Calculated properties

Ta2Si [I4/mcm], 0.2 at.% excess Ta
functional: RPBE + dilute-defect thermodynamics
remark: the same calculation in r2SCAN missed its lab check on diffusion in compounds
Q_eff for basal-plane diffusion via Ta vacancies at 300 °C, E_f + Em: 6.29 eV
Q2V,eff (⟂ c, 300 °C), E_f,2V + Em,2V: 5.14 eV
basal-plane apparent activation energy for diffusion by the Ta interstitial mechanism at 300 °C, formation plus migration: 7.52 eV